First-principles data

compound; symmetry; case; functional; remark; result
the reaction Mo((CH3)3CN)2(N(CH3)2)2* → Mo((CH3)3CN)(N(CH3)2)2* + (CH3)3CN* on Mo(321); -; -; harmonic transition-state theory on RPBE//rev-vdW-DF2; no saddle was found on the path; "log10 of the forward rate constant in s⁻¹ (200 °C) 6.0; log10 of the forward rate constant in s⁻¹ (300 °C) 7.1; log10 of the forward rate constant in s⁻¹ (400 °C) 7.9; log10 of the backward rate constant in s⁻¹ (300 °C, per site at unit coverages) -12.9; log10 of the reaction probability per collision from the gas (300 °C) -9.1"
diamond (C); -; F_i, in the most stable geometry along its diffusion pathway; GGA-PBEsol; the same calculation in r2SCAN missed its lab check; "lowest principal value of the elastic dipole (positive if it expands the crystal) (charge +1, Fermi level at the valence band top) 9.2 eV; middle principal value of the elastic dipole (positive if it expands the crystal) (charge +1, Fermi level at the valence band top) 11.6 eV; highest principal value of the elastic dipole (positive if it expands the crystal) (charge +1, Fermi level at the valence band top) 66.1 eV"
amorphous mixed oxide of indium, gallium and zinc in the atomic proportions 3:1:2; -; "O atom (of a hydroxyl; neighbours Zn at 1.99 Å (which has 4 O), Zn at 2.04 Å (3 O), In at 2.40 Å (6 O); H at 0.995 Å; 1.0 Å from the defect) at interstitial H (charge -1; as a hydroxyl; nearest metals Zn at 2.4 Å, Zn at 2.4 Å, Zn at 2.5 Å, In at 2.8 Å and In at 2.9 Å)"; LAK on r²SCAN geometries; "such values missed their lab check; a learned potential made the glass; metals trap two of the electrons, and in HSE06 such forms are almost never as stable as charge +1"; "quadrupole coupling C_Q of ¹⁷O -4.59 MHz; field-gradient asymmetry η 0.25"
β-WB; Cmcm, No. 63; -; r²SCAN; not checked against measurements; "ballistic conductance per area (across the (001) plane) 1.23 ×10¹⁵ S/m²; ballistic conductance per area (across the (100) plane) 0.924 ×10¹⁵ S/m²; ballistic conductance per area (across the (010) plane) 0.982 ×10¹⁵ S/m²; ballistic conductance per area (across the (110) plane) 0.944 ×10¹⁵ S/m²; ballistic conductance per area (across the (101) plane) 1.06 ×10¹⁵ S/m²; ballistic conductance per area (across the (011) plane) 1.19 ×10¹⁵ S/m²"
CH3CH(CH3)NCCH* → CH3C(CH3)NCCH* + H* on Co/Si-terminated CoSi(100); -; -; r²SCAN+rVV10//rev-vdW-DF2; "the same calculation in rev-vdW-DF2 missed its lab check; the slab's lower magnetic state isn't used"; activation barrier from the adsorbed reactant 1.15 eV
reaction Rh(Me-amd)(CO)2(g) + 5/4 O2(g) → Rh(s) + 2 HCN(g) + 3 CO(g) + CH4(g) + 3/2 H2O(g); -; Me-amd: N,N'-dimethylacetamidinate; CCSD(T) with measured sublimation enthalpies; -; reaction enthalpy at 298 K -3.06 eV
splitting of CH3CO* into CH3* and CO* on the (0001) face of ruthenium with preadsorbed oxygen at 13.8 × 10¹⁴ cm⁻²; -; 1.02 nm² of surface per periodic cell; RPBE//rev-vdW-DF2; not checked against measurements; reaction energy (each species adsorbed separately) 0.74 eV
interstitial H near the interface of SiO2 on the polar faces of GaN; -; interface 2: SiO2 on the (000-1) N-terminated face of GaN, site 4.8 Å into the GaN, bonded to 1 N at q = +1, to 3 Ga at q = -1; HISS; "one site in one model; the same calculation in HSE06 missed its lab check"; transition level above valence band of GaN (+1/-1) 3.27 eV
Cl⁻ formation from gaseous MoCl3(NH2) by electron-induced ion-pair dissociation, leaving MoCl2(NH2)⁺; -; -; r²SCAN-D4//ωB97X-D3(BJ); not checked against measurements; thermochemical threshold energy at 0 K 8.09 eV
MnCl2(10-14) surface; -; reaction Mn* + Cl* + Hhfac(g) → Mn(hfac)* + HCl(g) at a top Mn atom (originally bonded to 5 Cl), simulation cell with a 1.58 nm² cross-section parallel to the surface; HSE06-D3(BJ)//r²SCAN+rVV10; not checked against measurements; reaction energy of the ligand's uptake 0.44 eV
a-InGaZnO4 (cooling rate 270 K/ps); -; "O atom (bonded to 1 In, 1 Ga and 1 Zn; 2.86 Å from the defect) at an O vacancy (charge 0; the missing O was bonded to 2 In, 1 Ga and 1 Zn; nearest metals Ga at 1.6 Å, In at 1.9 Å, Zn at 2.0 Å, In at 2.3 Å and In at 3.6 Å)"; r²SCAN; "such values missed their lab check; a learned potential made the glass"; "quadrupole coupling C_Q of ¹⁷O 2.73 MHz; field-gradient asymmetry η 0.89"
polar orthorhombic (Pca21) ZrO2 with Y on 6.25% of the cation sites and Ta on 6.25% of the cation sites; -; clamped to the polar phase's (001) plane at 0% biaxial strain, in its own lowest orientation, one quasi-random Zr28Y2Ta2O64 cell; HSE06 on r²SCAN+rVV10 geometries; not checked against measurements; energy relative to the polar Pca21 film 0.0 meV per formula unit
regular-density glassy SiO2 (structure created by bond switching); -; one triplet O2 molecule, lowest-energy solute site in one amorphous cell, centred 3.07 Å from the nearest atom of the solute-free host, minimum solute–host separation r(O–O) = 2.97 Å; rev-vdW-DF2 on r²SCAN+rVV10 geometries; "not checked against measurements; the glass is a bond-switching model; the search can miss sites where the gas takes an electron or reacts"; solution energy (from the free gas, negative if bound) -0.24 eV
Ti in place of one Si atom in the top plane of the Ni/Si-terminated NiSi(010) surface; -; axes b < a < c; BEEF-vdW on rescaled rev-vdW-DF2 geometries; the same calculation in rev-vdW-DF2 missed its lab check on pure metals; "substitution energy (Ti taken from solid Ti, Si returned to solid Si) 0.15 eV; segregation energy (from the like site 5.0 Å deep, negative if this site is favored) -0.58 eV"
elementary step CH3N(CH3)CH2C(CH2)O* → CH3N(CH3)CHC(CH2)O* + H* on the Ni-terminated (100) surface of δ-Ni2Si (axes b < a < c); -; -; optB88-vdW//rev-vdW-DF2; not checked against measurements; reaction energy (each species adsorbed separately) 0.50 eV
*BBB → *B2 + *B over Ir(211); -; -; rev-vdW-DF2; "this method missed its lab check; the saddle has no imaginary mode on a rigid slab; the surface itself rearranges; the barrier may be too low, as DFT didn't follow the whole path"; activation barrier from the adsorbed reactant 0.23 eV
Mo atom occupying an Ta site in amorphous Ta2N; -; mean of the per-site values; r²SCAN; "not checked against measurements; a learned potential made the glass; sites were chosen for an easy hop of the host's atom"; "binding energy to a neighbouring Ta vacancy (positive if they attract) -0.14 eV; barrier to hop into a neighbouring Ta vacancy 0.50 eV; activation energy of the vacancy hop relative to Ta's own (barrier difference less binding) -0.03 eV"
isolated slab with 5 metal-atom layers built from bulk ferroelectric Pca21 ZrO2 in the (111) orientation; -; polar axis along c, under +1.5% biaxial strain, clean surfaces; r²SCAN+rVV10; "not checked against measurements; the k-mesh can miss a band edge"; "electron affinity (from the bulk band edge, polarization's positive face) 2.29 eV; electron affinity (from the bulk band edge, polarization's negative face) 3.47 eV"
the gas-phase dissociative ionization e⁻ + ZnMe(tBu) → ZnMe + tBu⁺ + 2 e⁻; -; -; r²SCAN-D4//ωB97X-D3(BJ); not checked against measurements; thermochemical threshold energy at 0 K 9.07 eV
HfO2 (polar orthorhombic Pca2₁) doped with Ba on 9.38% of the cation sublattice and charge-balanced by vacancies on 4.69% of O sites; -; stress-free, Hf29Ba3O61 SQS supercell, one configuration; HSE; a more distorted form of the stress-free polar phase is lower; "mean static permittivity (at fixed strain) 23.1; static permittivity along the long axis a (at fixed strain) 20.7; static permittivity along b (at fixed strain) 23.8; static permittivity along the polar axis c (at fixed strain) 24.8"
twin boundary on the (213) plane of β-Sn; -; -; GGA-PBEsol; "the same calculation in r2SCAN missed its lab check; a lower structure may exist; may depend on the cell's size; sensitive to the k-points"; grain boundary energy 0.272 J/m²
individual Li atom on a free-standing 1H-MoS2 membrane with a single-atom Mo vacancy; -; -; HSE06+rVV10 on r²SCAN+rVV10 geometries; "not checked against measurements; a trap on the path costs more to leave; leaving the opening costs more; this method shows no barrier at that structure"; barrier to pass through the sheet from where it lands -0.04 eV
otherwise H-passivated Si(111) surface; -; reaction Br* + H* → HBr(g) (recombinative desorption) at two neighbouring top atoms (Si-Br and Ge-H), cell cross-section 1.15 nm² parallel to the surface; r²SCAN+rVV10; the saddle may be that of another motion; "Br-H distance at the transition state (a bond that the reaction forms) 1.43 Å; Ge-H distance at the transition state (a bond that the reaction breaks) 4.59 Å; Si-Br distance at the transition state (a bond that the reaction breaks) 2.74 Å; lower bound on the transition state's imaginary frequency 204 cm-1"
the Σ43 (761)[-111] symmetric tilt grain boundary in diamond-cubic Si; -; -; r²SCAN; "not checked against measurements; may depend on the cell's size"; "grain boundary energy 0.589 J/m²; excess volume per area 0.01 Å"